Relaxed structures from a DFT study of these cases:
- an O vacancy with added 2 H near the interface of amorphous HfO2 on amorphous SiO2
- an O vacancy near the interface of amorphous HfO2 on amorphous SiO2

They can include metastable forms and reference structures, such as a clean host or a free molecule. Learned potentials proposed many of the starting structures, and made any amorphous part.

A periodic cell (H2Hf40O149Si35, charge +1, net moment 1 μB), relaxed in HSE06:
226
Lattice="11 0 0 0 11 0 0 0 24.3671" pbc="T T T"
O 7.042 3.649 0.147
Si 8.027 2.347 0.234
Hf 8.014 7.369 0.193
Hf 3.324 10.799 0.194
O 1.237 3.312 0.564
O 0.878 8.785 0.723
Hf 4.33 7.632 0.836
O 7.04 1.235 0.954
O 9.342 2.756 1.138
Hf 10.59 4.597 1.149
O 1.672 0.38 1.337
O 6.225 8.085 1.265
O 8.727 5.738 1.401
O 8.949 8.635 1.547
Hf 7.266 10.07 1.549
Hf 10.878 10.494 1.537
O 4.038 0.938 1.834
O 3.538 9.361 1.787
Hf 2.358 2.213 2.042
O 8.992 0.123 2.066
O 0.581 5.879 2.33
O 3.379 6.751 2.389
O 4.144 3.415 2.491
Hf 5.674 1.965 2.655
O 7.37 3.002 2.973
O 5.843 10.849 2.952
Hf 7.886 4.96 3.087
O 0.162 9.134 3.096
O 0.054 1.123 3.171
Hf 9.219 1.849 3.216
Hf 1.554 7.61 3.19
O 1.355 3.386 3.348
O 9.763 4.114 3.26
Hf 3.72 10.49 3.436
O 5.971 5.569 3.482
O 7.547 9.266 3.469
Hf 4.022 5.183 3.581
Hf 9.299 8.364 3.578
O 2.564 1.063 3.887
O 8.265 6.682 4.19
Hf 0.336 4.939 4.344
O 2.813 8.751 4.328
O 8.238 0.607 4.544
O 2.161 5.969 4.522
O 10.892 7.091 4.519
O 5.463 1.723 4.628
Hf 6.627 10.271 4.949
Hf 1.081 1.888 5.026
O 9.976 2.368 5.249
O 3.926 3.978 5.234
O 4.615 10.287 5.213
O 7.532 4.462 5.375
O 4.486 6.382 5.423
Hf 6.573 6.346 5.503
O 6.118 8.303 5.461
O 9.338 9.065 5.567
O 1.311 3.845 5.777
Hf 4.101 8.43 6.027
O 10.145 5.244 6.072
O 0.306 0.247 6.215
Hf 9.229 0.346 6.296
Hf 4.517 2.339 6.258
Hf 9.967 7.282 6.386
O 2.551 1.705 6.514
Hf 8.912 3.662 6.524
Hf 2.763 5.227 6.46
H 2.835 10.754 6.559
O 7.279 10.696 6.841
O 8.024 6.791 6.952
O 2.72 9.899 7.01
O 8.314 1.882 7.191
O 0.576 8.119 7.242
O 3.181 7.068 7.394
O 4.771 0.751 7.62
O 5.919 3.008 7.591
O 3.432 3.814 7.819
O 1.242 5.476 7.922
O 4.974 8.93 7.85
Hf 0.743 10.084 7.898
O 0.086 2.939 8.09
O 5.733 5.859 8.05
Hf 6.675 1.126 8.299
O 9.837 10.668 8.289
Hf 1.965 2.385 8.398
O 8.744 4.282 8.5
Hf 7.718 6.136 8.843
O 1.959 0.419 8.895
Hf 1.707 7.254 8.862
Hf 3.937 10.467 8.984
O 9.768 6.559 9.054
Hf 4.796 7.434 9.144
Hf 10.813 4.616 9.175
Hf 4.998 4.083 9.25
H 3.633 2.18 9.47
O 3.055 8.625 9.467
O 0.466 8.838 9.619
O 8.271 1.501 9.671
O 6.826 7.696 9.693
O 6.13 10.54 9.679
O 3.528 5.943 9.853
O 5.956 2.403 10.055
O 1.461 3.558 10.241
O 6.763 4.851 10.174
Hf 9.389 10.994 10.254
O 0.912 6.15 10.467
Hf 7.935 3.252 10.588
O 8.887 9.054 10.64
O 9.903 3.743 10.849
Hf 10.362 7.623 10.842
O 10.878 0.868 11.001
Hf 6.862 9.252 11.032
O 4.929 8.289 11.133
O 4.077 3.823 11.152
O 3.757 10.621 11.217
Hf 4.294 1.721 11.301
Hf 2.564 5.079 11.494
Hf 0.346 2.607 11.796
O 8.992 6.479 11.861
O 7.83 10.946 11.876
Si 4.107 9.321 12.099
O 2.401 1.887 12.263
O 7.952 2.519 12.391
O 0.365 7.892 12.501
O 5.651 1.344 12.666
Si 7.234 1.147 12.855
O 0.996 4.323 12.936
O 7.274 8.088 12.896
O 3.392 5.957 13.058
O 2.988 8.725 13.066
O 5.428 9.697 13.062
Si 8.423 6.955 13.27
O 0.332 1.89 13.662
Si 1.868 1.438 13.765
Si 6.2 8.626 14.042
O 1.977 10.871 13.969
Si 0.077 7.606 14.052
O 7.688 5.842 14.164
O 9.466 7.762 14.214
O 9.623 4.178 14.273
O 7.631 0.783 14.376
Si 0.219 4.566 14.393
Si 4.274 6.079 14.39
O 5.297 7.364 14.355
Si 2.305 9.382 14.396
O 5.048 4.668 14.61
O 0.447 6.146 14.591
O 2.787 2.174 14.849
O 0.963 8.656 14.891
Si 8.386 4.763 15.164
O 7.066 9.352 15.179
O 3.385 9.359 15.591
O 7.197 3.811 15.745
Si 7.684 10.818 15.65
O 0.678 3.885 15.776
O 3.479 6.349 15.786
Si 5.582 3.95 15.971
O 4.898 2.508 16.257
O 9.164 10.87 16.323
Si 3.355 2.038 16.358
O 9.1 5.482 16.417
O 6.699 0.291 16.826
O 0.242 1.464 16.823
O 3.074 0.557 16.906
Si 0.842 2.969 17.093
Si 3.337 9.99 17.084
O 5.087 4.869 17.226
Si 4.243 6.265 17.22
O 2.444 2.952 17.335
O 5.378 7.401 17.409
Si 9.982 0.674 17.484
O 4.728 9.887 17.821
Si 8.943 5.757 17.995
O 2.348 9.123 18.016
Si 6.169 10.469 18.099
O 9.103 1.823 18.251
O 7.684 6.666 18.258
O 0.106 3.49 18.444
O 3.165 6.56 18.385
O 7.05 9.154 18.446
O 10.24 6.531 18.541
Si 6.485 7.637 18.564
O 10.436 10.652 18.657
O 8.673 4.369 18.766
Si 9.642 3.128 19.066
Si 2.616 7.928 19.093
O 6.094 0.444 19.355
O 1.241 7.596 19.799
Si 10.695 7.24 19.912
O 5.935 7.276 20.043
Si 9.92 10.228 20.14
O 9.896 8.619 20.219
O 3.637 8.421 20.265
O 8.446 10.805 20.41
Si 7.04 0.539 20.639
O 9.635 2.907 20.684
O 7.185 2.109 20.91
O 10.482 6.198 21.138
Si 4.746 7.575 21.098
O 10.868 10.884 21.282
O 4.013 6.235 21.634
Si 8.357 2.882 21.689
O 6.307 10.847 21.884
O 7.808 4.343 22.1
O 5.42 8.418 22.332
O 0.957 1.884 22.643
Si 0.382 0.353 22.73
O 2.59 4.122 22.728
O 5.2 4.196 22.737
Si 10.629 6.595 22.7
O 0.95 7.58 22.725
Si 3.882 5.141 22.839
Si 6.148 9.719 22.991
O 1.692 10.32 23.044
O 8.59 2.069 23.092
Si 6.675 4.611 23.239
O 9.36 7.428 23.174
Si 1.97 2.835 23.497
Si 1.559 8.722 23.642
O 10.784 5.343 23.72
O 6.714 6.128 23.709
O 3.167 8.643 23.826
O 7.498 9.363 23.823
O 10.451 0.053 23.988
O 3.11 1.852 24.103
O 3.879 5.952 24.227
O 5.244 10.338 24.192

A periodic cell (H2Hf40O149Si35), relaxed in HSE06:
226
Lattice="11 0 0 0 11 0 0 0 24.3671" pbc="T T T"
O 7.017 3.654 0.074
Si 7.988 2.351 0.185
Hf 8.034 7.342 0.17
Hf 3.349 10.783 0.219
O 1.201 3.267 0.564
O 0.853 8.771 0.668
Hf 4.338 7.614 0.877
O 7.039 1.243 0.954
O 9.303 2.783 1.075
Hf 10.584 4.604 1.148
O 6.247 8.026 1.228
O 1.698 0.303 1.302
O 8.716 5.782 1.477
O 8.995 8.67 1.466
Hf 7.263 10.074 1.508
Hf 10.871 10.484 1.468
O 3.537 9.333 1.842
O 4.039 0.927 1.857
O 9.005 0.117 2.045
Hf 2.297 2.147 2.058
O 0.631 5.881 2.287
O 3.434 6.727 2.442
O 4.165 3.404 2.531
Hf 5.668 1.971 2.721
O 0.13 1.333 2.923
O 7.383 3.028 2.986
O 5.864 10.833 2.971
Hf 9.226 1.872 3.136
O 0.19 9.174 3.052
O 9.816 4.109 3.235
Hf 7.915 4.982 3.213
Hf 1.608 7.647 3.191
O 1.484 3.453 3.376
O 7.526 9.17 3.363
Hf 9.329 8.353 3.478
Hf 3.76 10.479 3.492
O 5.997 5.54 3.611
Hf 4.028 5.138 3.657
O 2.564 1.037 3.894
Hf 0.391 5.003 4.309
O 8.362 6.693 4.331
O 8.198 0.617 4.447
O 10.93 7.138 4.428
O 2.814 8.757 4.374
O 2.202 6.007 4.566
O 5.364 1.722 4.66
Hf 6.702 10.135 4.92
Hf 1.135 1.978 4.987
O 10 2.317 5.206
O 4.704 10.188 5.229
O 3.903 3.926 5.31
O 7.628 4.443 5.429
O 9.26 9.124 5.426
O 4.493 6.306 5.537
O 6.18 8.197 5.492
O 0.322 0.176 5.747
Hf 6.564 6.25 5.694
O 1.287 3.904 5.77
O 10.168 5.297 5.988
Hf 4.123 8.354 6.08
Hf 9.235 0.407 6.179
Hf 9.844 7.295 6.243
Hf 4.448 2.266 6.349
O 2.443 1.721 6.575
Hf 9.062 3.645 6.558
Hf 2.764 5.167 6.557
O 7.344 10.674 6.799
O 8.057 6.799 7.064
O 8.325 1.897 7.19
O 0.391 8.181 7.173
O 2.766 9.498 7.169
Hf 0.907 10.179 7.348
O 3.242 6.963 7.512
O 4.784 0.65 7.622
O 5.88 2.91 7.68
O 1.196 5.609 7.882
O 5.038 8.811 7.882
O 0.102 3.06 7.966
O 3.402 3.72 7.955
O 10.098 10.862 8.011
O 5.851 5.787 8.077
Hf 6.728 1.004 8.297
O 8.862 4.323 8.448
Hf 1.86 2.293 8.547
O 1.974 0.255 8.722
Hf 1.647 7.468 8.71
Hf 3.887 10.31 8.845
Hf 7.785 6.066 8.966
Hf 10.871 4.694 9.163
O 9.812 6.571 9.177
Hf 5.075 4.032 9.324
Hf 4.869 7.381 9.283
O 3.133 8.491 9.637
O 0.399 9.073 9.635
O 6.09 10.474 9.573
O 8.377 1.167 9.725
H 3.516 1.784 9.654
O 6.884 7.627 9.795
H 0.544 1.55 9.912
O 3.873 5.763 9.959
Hf 10.018 10.916 10.064
O 5.923 2.234 10.168
O 1.498 3.7 10.179
O 6.893 4.627 10.179
O 1.073 6.324 10.365
Hf 7.995 2.951 10.645
O 8.996 9.284 10.668
O 9.911 3.659 10.798
Hf 10.398 7.697 10.841
Hf 6.973 9.38 10.985
O 3.916 10.719 11.147
O 3.986 3.704 11.217
O 5.035 8.402 11.244
Hf 4.282 1.759 11.545
Hf 2.563 5.165 11.494
O 10.413 0.837 11.713
Hf 0.393 2.554 11.659
O 8.905 6.634 11.76
Si 4.126 9.428 12.136
O 7.309 10.921 12.165
O 2.332 1.708 12.364
O 7.799 2.5 12.486
O 0.405 7.686 12.5
O 1.037 4.328 12.746
O 7.236 8.177 12.938
O 2.785 9.01 12.911
Si 7.044 1.201 13.1
O 5.461 1.569 13.063
O 3.424 6.044 13.066
Si 8.37 6.996 13.223
O 5.196 9.743 13.352
O 0.396 2.352 13.83
Si 1.731 1.431 13.888
O 7.692 5.791 14.046
Si 0.085 7.352 14.042
Si 6.169 8.691 14.107
O 1.377 10.884 14.078
O 9.487 7.663 14.184
O 9.577 4.038 14.278
Si 0.23 4.218 14.307
Si 2.069 9.449 14.315
Si 4.288 6.114 14.42
O 0.391 5.869 14.512
O 5.35 7.363 14.46
O 7.577 0.92 14.593
O 5.001 4.662 14.616
O 2.825 1.925 14.934
O 0.975 8.417 14.867
Si 8.386 4.757 15.102
O 7.098 9.404 15.224
O 3.199 9.575 15.453
O 7.184 3.843 15.728
Si 7.776 10.822 15.735
O 0.678 3.845 15.848
O 3.48 6.362 15.818
Si 5.577 3.923 15.949
O 4.959 2.448 16.23
O 9.325 10.836 16.242
Si 3.431 1.971 16.436
O 9.055 5.54 16.352
O 0.39 1.393 16.872
Si 3.395 9.981 16.996
O 6.99 0.236 17.073
Si 0.928 2.931 17.134
O 3.192 0.561 17.16
O 5.031 4.778 17.229
O 2.538 2.969 17.338
Si 4.202 6.176 17.261
O 4.914 9.764 17.383
Si 10.086 0.615 17.457
O 5.35 7.268 17.556
Si 8.977 5.717 17.945
O 2.494 9.064 17.963
Si 6.202 10.317 18.116
O 9.204 1.768 18.205
O 7.69 6.536 18.349
O 3.096 6.455 18.409
O 0.219 3.402 18.52
O 10.261 6.516 18.505
O 7.009 8.999 18.589
O 10.451 10.567 18.641
O 8.777 4.297 18.672
Si 6.48 7.476 18.68
Si 9.716 3.061 19.045
Si 2.64 7.882 19.064
O 5.915 0.208 19.42
O 1.23 7.675 19.757
Si 10.702 7.231 19.88
Si 9.885 10.185 20.115
O 5.947 7.098 20.162
O 3.695 8.374 20.209
O 9.858 8.576 20.219
O 8.394 10.755 20.34
Si 6.971 0.457 20.608
O 9.612 2.837 20.658
O 7.145 2.04 20.786
O 10.529 6.182 21.11
Si 4.731 7.531 21.132
O 10.828 10.864 21.25
Si 8.297 2.81 21.612
O 3.91 6.26 21.695
O 6.32 10.866 21.948
O 7.753 4.28 21.991
O 5.392 8.432 22.329
O 0.974 1.861 22.605
Si 0.393 0.331 22.681
O 5.172 4.214 22.687
Si 10.656 6.584 22.676
O 0.998 7.543 22.702
O 2.567 4.113 22.77
Si 3.851 5.136 22.873
O 8.506 2.021 23.034
Si 6.151 9.697 23.011
O 1.701 10.295 22.994
O 9.393 7.427 23.149
Si 6.665 4.602 23.158
Si 1.955 2.803 23.507
O 6.772 6.124 23.599
Si 1.576 8.71 23.614
O 10.77 5.334 23.708
O 7.517 9.33 23.8
O 10.453 0.059 23.935
O 3.179 8.644 23.858
O 3.102 1.822 24.101
O 3.904 5.93 24.269
O 5.292 10.292 24.263

A periodic cell (H2Hf40O149Si35), relaxed in HSE06:
226
Lattice="11 0 0 0 11 0 0 0 24.3671" pbc="T T T"
O 7.01 3.694 0.065
Hf 8.02 7.367 0.124
Si 7.953 2.372 0.173
Hf 3.313 10.78 0.222
O 1.168 3.266 0.568
O 0.764 8.758 0.562
O 6.991 1.27 0.935
Hf 4.31 7.612 0.893
O 9.273 2.812 1.053
Hf 10.571 4.634 1.137
O 6.224 8.023 1.198
O 1.647 0.25 1.285
O 8.992 8.715 1.405
Hf 10.807 10.429 1.39
O 8.706 5.836 1.469
Hf 7.236 10.095 1.474
O 3.968 0.919 1.878
O 3.47 9.304 1.872
O 8.98 0.148 1.977
Hf 2.189 2.095 2.075
O 0.643 5.866 2.292
O 4.149 3.403 2.542
O 3.423 6.72 2.471
Hf 5.628 1.976 2.716
O 0.134 1.386 2.848
O 5.815 10.818 2.938
O 7.357 3.03 2.969
O 0.177 9.13 2.995
Hf 9.228 1.894 3.084
O 9.799 4.136 3.208
Hf 7.886 4.982 3.182
Hf 1.61 7.632 3.226
O 7.514 9.164 3.307
O 1.485 3.442 3.429
Hf 9.306 8.304 3.413
Hf 3.712 10.475 3.5
O 5.972 5.534 3.613
Hf 4.008 5.111 3.676
O 2.517 1.018 3.925
Hf 0.384 4.984 4.326
O 8.324 6.681 4.308
O 8.172 0.619 4.363
O 10.905 7.111 4.404
O 2.752 8.766 4.457
O 2.187 5.99 4.596
O 5.331 1.701 4.651
Hf 6.657 10.138 4.851
Hf 1.141 1.999 5.041
O 10.004 2.355 5.157
O 4.664 10.192 5.227
O 3.889 3.901 5.334
O 9.255 9.098 5.321
O 7.613 4.442 5.413
O 6.138 8.205 5.452
O 4.486 6.308 5.558
O 0.269 0.196 5.662
Hf 6.56 6.259 5.674
O 1.286 3.901 5.833
O 10.164 5.305 5.999
Hf 9.193 0.372 6.083
Hf 4.12 8.374 6.118
Hf 9.846 7.324 6.216
Hf 4.434 2.222 6.37
Hf 9.048 3.649 6.523
Hf 2.778 5.166 6.591
O 2.428 1.629 6.655
O 7.288 10.695 6.699
O 8.06 6.809 7.047
O 0.454 8.137 7.102
O 8.381 1.868 7.151
Hf 0.851 10.172 7.226
O 2.774 9.643 7.37
O 3.25 7.001 7.506
O 4.855 0.595 7.594
O 5.92 2.887 7.625
O 9.848 10.409 7.777
O 1.229 5.628 7.919
O 5.106 8.771 7.889
O 0.086 3.047 8.041
O 3.441 3.679 7.968
O 5.872 5.769 8.079
Hf 6.787 1.006 8.251
O 8.868 4.308 8.422
Hf 1.828 2.32 8.621
O 0.981 0.452 8.744
Hf 1.683 7.518 8.723
Hf 7.811 6.042 8.943
Hf 4.106 10.274 8.927
Hf 10.865 4.731 9.167
O 9.807 6.565 9.22
Hf 5.146 4.007 9.294
Hf 4.924 7.352 9.327
H 3.521 1.293 9.467
O 8.436 1.136 9.632
O 0.436 9.005 9.603
O 6.155 10.427 9.561
O 3.216 8.482 9.675
O 6.933 7.59 9.822
Hf 10.15 10.82 9.783
O 3.947 5.746 9.971
O 5.935 2.184 10.1
O 1.481 3.841 10.145
O 6.959 4.574 10.165
H 1.712 1.649 10.409
O 1.132 6.393 10.401
Hf 8.107 2.899 10.605
O 9.086 9.289 10.66
O 9.98 3.644 10.797
Hf 10.444 7.691 10.886
O 3.925 3.603 11.045
Hf 7.084 9.348 10.996
O 3.968 10.652 11.181
O 10.616 0.906 11.323
O 5.114 8.379 11.29
Hf 4.285 1.69 11.49
Hf 2.601 5.186 11.466
Hf 0.576 2.568 11.646
O 8.97 6.63 11.819
Si 4.188 9.381 12.194
O 7.308 10.895 12.169
O 7.857 2.449 12.444
O 2.486 1.731 12.534
O 0.425 7.743 12.557
O 1.132 4.353 12.773
O 5.474 1.595 13
O 3.522 6.031 13.029
O 7.292 8.175 12.965
O 2.835 8.985 12.962
Si 7.048 1.197 13.077
Si 8.419 6.99 13.273
O 5.232 9.728 13.418
O 0.437 2.345 13.801
Si 1.763 1.417 13.97
O 1.347 10.869 14.049
O 7.73 5.778 14.075
Si 0.115 7.366 14.093
Si 6.223 8.679 14.141
O 9.62 4.021 14.282
Si 0.274 4.221 14.305
O 9.516 7.664 14.253
Si 2.08 9.462 14.337
Si 4.342 6.098 14.412
O 0.413 5.871 14.523
O 5.413 7.341 14.49
O 7.534 0.92 14.588
O 5.032 4.636 14.621
O 1.023 8.41 14.927
O 2.784 1.85 15.101
Si 8.422 4.722 15.111
O 7.161 9.395 15.248
O 3.189 9.695 15.476
O 7.208 3.817 15.735
Si 7.808 10.835 15.73
O 0.742 3.834 15.837
O 3.497 6.352 15.787
Si 5.601 3.912 15.966
O 9.371 10.9 16.186
O 4.968 2.45 16.288
O 9.101 5.481 16.367
Si 3.449 1.97 16.564
O 0.422 1.414 16.908
Si 3.429 10.012 17.029
O 7.069 0.223 17.103
Si 0.951 2.958 17.158
O 5.056 4.799 17.226
Si 4.182 6.169 17.25
O 3.246 0.578 17.337
O 4.972 9.78 17.303
Si 10.095 0.643 17.445
O 2.552 2.999 17.43
O 5.279 7.296 17.598
Si 8.952 5.712 17.945
O 2.54 9.048 17.954
Si 6.229 10.307 18.107
O 9.211 1.797 18.189
O 7.628 6.514 18.256
O 3.045 6.416 18.378
O 0.199 3.454 18.513
O 10.21 6.551 18.499
O 6.999 8.98 18.615
O 10.407 10.564 18.614
O 8.752 4.317 18.72
Si 6.453 7.462 18.683
Si 9.708 3.082 19.05
Si 2.634 7.853 19.042
O 5.904 0.199 19.403
O 1.211 7.686 19.72
Si 10.684 7.247 19.868
Si 9.864 10.198 20.099
O 5.958 7.066 20.176
O 3.694 8.331 20.186
O 9.848 8.592 20.226
O 8.374 10.76 20.351
Si 6.946 0.461 20.601
O 9.604 2.825 20.659
O 7.126 2.045 20.765
O 10.512 6.184 21.087
Si 4.728 7.511 21.127
O 10.833 10.893 21.202
Si 8.278 2.808 21.598
O 3.899 6.253 21.703
O 6.274 10.886 21.94
O 7.74 4.282 21.967
O 5.362 8.444 22.311
Si 0.393 0.347 22.638
O 0.963 1.881 22.585
Si 10.659 6.597 22.649
O 1.014 7.54 22.63
O 5.162 4.214 22.685
O 2.557 4.116 22.789
Si 3.842 5.134 22.884
O 1.7 10.306 22.95
O 8.464 2.025 23.025
Si 6.111 9.71 22.997
Si 6.657 4.618 23.133
O 9.4 7.448 23.125
Si 1.934 2.806 23.513
O 6.772 6.147 23.544
Si 1.559 8.715 23.555
O 10.771 5.36 23.696
O 7.487 9.347 23.769
O 10.435 0.073 23.877
O 3.152 8.649 23.867
O 3.063 1.805 24.106
O 3.902 5.93 24.279
O 5.263 10.291 24.267

A periodic cell (H2Hf40O149Si35, charge -1, net moment 1 μB), relaxed in HSE06:
226
Lattice="11 0 0 0 11 0 0 0 24.3671" pbc="T T T"
O 7.007 3.697 0.046
Hf 8.016 7.359 0.131
Si 7.943 2.372 0.166
Hf 3.324 10.783 0.212
O 1.176 3.255 0.559
O 0.786 8.757 0.584
O 6.975 1.274 0.917
Hf 4.306 7.606 0.892
O 9.264 2.809 1.04
Hf 10.555 4.62 1.136
O 6.222 8.011 1.18
O 1.656 0.25 1.257
O 8.989 8.714 1.391
Hf 10.805 10.451 1.405
O 8.697 5.835 1.475
Hf 7.229 10.101 1.466
O 3.497 9.311 1.847
O 3.962 0.924 1.87
O 8.959 0.151 1.957
Hf 2.177 2.085 2.083
O 0.64 5.843 2.273
O 4.126 3.4 2.543
O 3.416 6.718 2.46
Hf 5.616 1.978 2.727
O 0.11 1.341 2.786
O 5.812 10.823 2.93
O 7.351 3.028 2.962
O 0.16 9.139 2.99
Hf 9.217 1.891 3.084
O 9.79 4.125 3.195
Hf 7.876 4.987 3.215
Hf 1.589 7.626 3.205
O 7.502 9.157 3.284
O 1.449 3.409 3.432
Hf 9.293 8.3 3.398
Hf 3.705 10.468 3.492
O 5.963 5.52 3.625
Hf 4 5.11 3.686
O 2.493 1.003 3.917
O 8.17 0.614 4.347
Hf 0.378 4.971 4.321
O 8.334 6.682 4.313
O 10.899 7.105 4.371
O 2.732 8.771 4.41
O 5.316 1.706 4.65
O 2.173 5.984 4.578
Hf 6.649 10.111 4.849
Hf 1.151 1.988 5.074
O 10.018 2.349 5.138
O 4.657 10.176 5.208
O 3.864 3.89 5.325
O 9.245 9.107 5.294
O 7.626 4.446 5.416
O 6.125 8.172 5.409
O 4.46 6.29 5.556
O 0.276 0.188 5.686
Hf 6.534 6.244 5.735
O 1.275 3.899 5.832
O 10.162 5.306 5.982
Hf 9.193 0.351 6.071
Hf 4.086 8.36 6.108
Hf 9.834 7.324 6.188
Hf 4.446 2.22 6.396
Hf 9.065 3.642 6.532
Hf 2.769 5.155 6.598
O 2.428 1.631 6.671
O 7.293 10.683 6.673
O 8.068 6.841 7.044
O 8.385 1.863 7.122
O 0.419 8.132 7.09
Hf 0.838 10.165 7.268
O 2.736 9.585 7.355
O 3.23 6.986 7.497
O 4.879 0.611 7.569
O 5.925 2.926 7.63
O 5.109 8.761 7.799
O 9.816 10.408 7.782
O 1.213 5.618 7.915
O 0.092 3.054 8.045
O 3.438 3.685 7.97
O 5.899 5.779 8.015
Hf 6.784 1.014 8.229
O 8.867 4.319 8.416
Hf 1.835 2.309 8.639
Hf 1.666 7.517 8.706
O 0.938 0.473 8.761
Hf 7.8 6.06 8.932
Hf 4.152 10.204 8.955
Hf 10.863 4.735 9.18
O 9.797 6.564 9.237
Hf 5.147 4.035 9.295
Hf 4.914 7.437 9.338
H 3.546 1.294 9.491
O 6.271 10.494 9.531
O 8.47 1.198 9.623
O 0.41 9.013 9.576
O 3.158 8.46 9.689
O 6.937 7.604 9.825
Hf 10.112 10.847 9.792
O 3.967 5.756 9.973
O 5.953 2.218 10.113
O 1.484 3.84 10.149
O 6.954 4.609 10.164
H 1.718 1.646 10.425
O 1.119 6.392 10.398
Hf 8.09 2.92 10.613
O 9.067 9.302 10.675
O 9.981 3.645 10.807
Hf 10.433 7.711 10.88
O 3.921 3.605 11.047
Hf 7.043 9.352 10.971
O 4.054 10.63 11.223
O 10.631 0.897 11.345
Hf 2.621 5.202 11.443
O 5.118 8.314 11.415
Hf 4.293 1.687 11.477
Hf 0.578 2.571 11.648
O 8.982 6.636 11.835
O 7.283 10.885 12.178
Si 4.218 9.37 12.257
O 2.495 1.718 12.541
O 7.864 2.439 12.453
O 0.42 7.768 12.557
O 1.141 4.352 12.774
O 5.474 1.612 13.005
O 3.526 6.031 13.035
O 7.307 8.182 12.997
O 2.835 9.003 12.992
Si 7.04 1.191 13.076
Si 8.427 6.997 13.284
O 5.23 9.735 13.507
O 0.447 2.353 13.814
Si 1.77 1.418 13.972
O 7.739 5.777 14.082
Si 0.121 7.37 14.088
O 1.331 10.878 14.074
Si 6.241 8.67 14.17
O 9.632 4.021 14.288
Si 0.29 4.223 14.296
O 9.524 7.657 14.275
Si 4.35 6.096 14.41
Si 2.069 9.472 14.354
O 0.425 5.875 14.517
O 5.431 7.327 14.519
O 7.526 0.91 14.592
O 5.036 4.632 14.627
O 1.021 8.409 14.939
O 2.788 1.844 15.114
Si 8.432 4.722 15.111
O 7.183 9.377 15.286
O 3.168 9.712 15.501
O 7.218 3.818 15.742
Si 7.814 10.832 15.734
O 0.752 3.847 15.839
O 3.499 6.346 15.788
Si 5.609 3.914 15.968
O 9.379 10.911 16.188
O 4.975 2.454 16.3
O 9.111 5.477 16.372
Si 3.454 1.976 16.572
O 0.431 1.425 16.915
Si 3.428 10.025 17.045
O 7.081 0.223 17.113
Si 0.958 2.97 17.156
O 5.066 4.803 17.23
Si 4.187 6.171 17.246
O 4.973 9.783 17.306
O 3.258 0.591 17.363
Si 10.102 0.653 17.444
O 2.559 3.009 17.436
O 5.282 7.3 17.598
Si 8.959 5.716 17.946
O 2.54 9.062 17.974
Si 6.232 10.308 18.108
O 9.218 1.806 18.189
O 7.638 6.523 18.253
O 3.05 6.422 18.376
O 0.205 3.465 18.513
O 10.218 6.553 18.501
O 6.995 8.981 18.626
O 10.415 10.572 18.612
O 8.756 4.325 18.729
Si 6.455 7.461 18.684
Si 2.639 7.856 19.047
Si 9.716 3.089 19.051
O 5.903 0.203 19.402
O 1.219 7.681 19.729
Si 10.689 7.247 19.873
Si 9.87 10.202 20.096
O 5.959 7.052 20.172
O 3.703 8.331 20.186
O 9.855 8.595 20.22
O 8.378 10.761 20.339
Si 6.951 0.463 20.595
O 9.611 2.826 20.659
O 7.133 2.047 20.752
O 10.513 6.185 21.089
Si 4.733 7.506 21.126
O 10.835 10.893 21.2
Si 8.281 2.809 21.593
O 3.895 6.251 21.696
O 6.283 10.885 21.932
O 7.74 4.284 21.95
O 5.372 8.445 22.298
Si 0.393 0.338 22.642
O 0.96 1.873 22.582
O 1.006 7.536 22.644
O 5.162 4.214 22.662
Si 10.651 6.593 22.656
O 2.555 4.11 22.775
Si 3.84 5.128 22.875
O 1.697 10.295 22.944
O 8.46 2.024 23.016
Si 6.121 9.708 22.99
Si 6.656 4.621 23.117
O 9.392 7.443 23.121
Si 1.941 2.796 23.506
O 6.771 6.15 23.522
Si 1.562 8.71 23.567
O 10.757 5.347 23.69
O 7.494 9.343 23.759
O 10.431 0.06 23.873
O 3.16 8.64 23.852
O 3.083 1.794 24.061
O 3.901 5.921 24.269
O 5.274 10.294 24.254
